formula; space group; case; theory; calculated band gap [eV]; measured
Mo₇Ta; #166; -; HSE06; 0.00; -
K2CuSb; Cmcm; -; HSE06; 1.76; -
CdLi₂SiTe₄; #121; -; HSE06; 2.12; -
C₅Hf₃Ti₂; #71; -; PBEsol; 0.00; -
SrAuP; I-4m2; (100) surface, 6.4 Å film; r²SCAN; 0.00; -
(010)-oriented CFe₂Sc₂Sn₂ surface; #12; slab thickness = 5.1 Å; HSE06; 0.00; -
Zr5C4N; Immm; (010) surface, 7.0 Å film; SG4; 0.00; -
InGa3N2As2; R3m; (11-20) surface, 7.2 Å film; HSE06; 1.08; -
Pb2Ti3O8; C2/m; (110) surface, 16.0 Å film; HSE06; 3.53; -
MgAg2GeO4; I-4; (100) surface, 7.5 Å film; HSE12s; 2.29; -
CoIn₂NiSb₂; -; (112̄0)-oriented slab, slab thickness ca. 9 Å, Miller indices {110} in the underlying cubic lattice, Ag substitution at the outermost Co positions; r²SCAN; 0.00; -
chalcopyrite GeSb₂Zn; -; -; HSE06; 0.53; -
(112̄0)-oriented Cd₄SSe₄Zn surface; #160; slab thickness = 6.3 Å; LDA; 1.49; -
(010)-oriented As₄MoV surface; #8; slab thickness = 9.8 Å; HSE06; 0.00; -
(010)-oriented Cs₂PbS₄Zn₂ surface; #12; slab thickness = 6.1 Å; HSE06; 2.62; -
(100)-oriented AlGa₂Ru₃ surface; #65; slab thickness = 8.4 Å; r²SCAN; 0.00; -
HfPdSi₂; #26; -; HSE06; 0.00; -
(112̄0)-oriented AsMo surface; #187; slab thickness = 10.0 Å; HSE06; 0.00; -
Nb5VNi2; P-4m2; -; HSE06; 0.00; -
(100)-oriented SbSeU surface; #129; slab thickness = 6.1 Å; HSE06; 0.00; -
HfTi2N2; Immm; (010) surface, 4.1 Å film; r2SCAN+SOC; 0.00; -
(100)-oriented LaOPZn surface; #129; slab thickness = 12.0 Å; N12-SX; 1.95; bulk LaOPZn (P4/nmm): band gap = 1.5 eV (approximate)
InGa2Al2P5; I-4m2; -; PBEsol; 1.23; -
IrPtSn₄; #123; -; vdW-DF-cx; 0.00; -